First-principles data

PET-MAD-S 1.6 (machine-learned potential) gives matlockite-type CaFCl a formation energy from the elements of -3.5 eV atom⁻¹. DFT (PBEsol) gives ordered K₀.₇₅Li₀.₂₅Ge (space group Pnma) a formation energy from the elements of -0.3 eV atom⁻¹. optB88-vdW gives RuFe₂Pt (space group P4/mmm) (remark: doubtful: it includes the strain energy of another functional's geometry) a formation energy from the elements of 0.0 eV atom⁻¹. PW91 predicts that Ta₃Ga₂ (space group P4/mbm) (remark: doubtful: it includes the strain energy of another functional's geometry) has a formation energy from the elements of -0.2 eV atom⁻¹. DFT (PBE) predicts that MoRuSe₂Te₂ (space group P2/m) has a formation energy from the elements of -0.2 eV atom⁻¹. As measured, SiO2 (P42/mnm) has a formation enthalpy of -874.4 kJ/mol (stishovite, 298 K). BLYP gives rutile-type silica a formation energy from the elements of -2.6 eV atom⁻¹. MACE-MPA-0 (machine-learned potential) predicts that NiCu (space group C2/m) has a formation energy from the elements of 0.0 eV atom⁻¹. DFT (PBE) gives Ba₂TiSnO₆ (space group P4/mmm) (remark: doubtful: it includes the strain energy of another functional's geometry) a formation energy from the elements of -2.6 eV atom⁻¹. PBE+U predicts that Ag₆Mn₂O₇ (space group P2/c) has a formation energy from the elements of -0.7 eV atom⁻¹. DFT (PBEsol) gives ordered Cs₀.₅Li₀.₅TaO₃ (space group Pmm2) a formation energy from the elements of -2.6 eV atom⁻¹. SCAN predicts that ordered Hf₀.₅Zr₀.₅WMo (space group Imm2) (remark: doubtful: it includes the strain energy of another functional's geometry) has a formation energy from the elements of -0.2 eV atom⁻¹. WC gives SnBiF (space group P6̄m2) a formation energy from the elements of -0.8 eV atom⁻¹.